DFT results

Mn₃Zn₂Ge₅ [Cmcm, #63] was studied in r2SCAN, where its net magnetization equals 0.0 Bohr magnetons per atom.
LaMnAlO₄ [P2₁/c, #14] was studied in r²SCAN+U, where its net magnetization equals 0.0 Bohr magnetons per atom.